r2SCAN ΔSCF run on monoclinic ZrO2, defect pair of Zr-site Ca and O-site C (CaZr–CO), charge -2, on the O site with 3 Zr at 2.05 to 2.16 Å, atom: C with 1 O at 1.54 Å and 3 Zr at 2.18 to 2.38 Å, part of the defect (remark: such values missed their lab check) finished: initial-state contribution to the C 1s core-level shift relative to interstitial C in charge state +4 = -8.38 eV
DD-PBE0 on HSE06 geometries run on ZrSiO4 [I41/amd], Al on Si's site, charge +1, spin 1, about C2 symmetry, nucleus: Zr with 8 O at 2.06 to 2.30 Å, 2.22 Å from the atom with the most spin, mean of 2 alike (remark: a lower, rearranged state exists; the sign means little, as η is near 1) finished: quadrupolar coupling constant of ⁹¹Zr = -15.3 MHz
rev-vdW-DF2 run on hydroxylated m-HfO2(-111) surface, 2.3 terminal OH groups and 2.3 bridging OH groups per nm², ordered monolayer of the silanetriol C12H28O3Si (O-H* + R-Si(OH)3 → O-Si(OH)2R* + H2O, R = dodecyl), 2.29 molecules per nm², 1 per cell (remark: this kind of calculation missed its lab check; such changes were mostly too negative; the silanes aren't cross-linked; protons moved, so the layer isn't quite the equation's product; includes a rearrangement of the surface) finished: work function change upon coating (vacuum level shift, no band bending) = -1.33 eV
r2SCAN+rVV10 run on amorphous InGaZnO4 with 6.9 OH per nm², band of the antisymmetric C-H stretch of CH3 bonded to Al (2 modes per cell) at the reacting site before the step O-AlMe(OiPr)* + H2O → O-Al(OH)(OiPr)* + CH4 (earlier: AlMe2(OiPr) monomer binds at O-H and loses Me as CH4), 1.2 nm² cell (remark: one small patch, and a learned potential made the glass) finished: average length of the stretching bonds = 1.095 Å, Cartesian harmonic force constant k coupling the two atoms along their bond = 29.8 eV/Å²